{"compound": "AlIn3PAsSb2", "space_group": "Amm2", "method": "hybrid DFT (HSE06)", "formation energy [eV/atom]": -0.27}